When Nb₄InSiC₂ (P6̄m2, No. 187) is calculated with DFT (r2SCAN), the cell volume per atom is 14.9 Å³/atom.
When ordered GeS₀.₂Se₀.₆Te₀.₂ (R3m, No. 160) (biaxial ε_∥ = +1%, (0001) plane) is calculated with DFT (PBEsol), the cell volume per atom is 22.4 Å³/atom.